Computed values

r2SCAN run on amorphous InGaZnO4 (cooled at 3 K/ps), Ga atom (bonded to 4 O; 3.54 Å from the defect) at an O vacancy holding one H (charge +1; as H on metal; the missing O was bonded to 1 In, 1 Ga and 2 Zn; nearest metals Ga at 1.9 Å, Zn at 2.1 Å, Zn at 2.5 Å, In at 2.6 Å and Ga at 3.5 Å) (remark: such values missed their lab check; a learned potential made the glass) finished: quadrupole interaction constant C_Q of the ⁷¹Ga nucleus = 10.9 MHz, electric field gradient asymmetry parameter = 0.56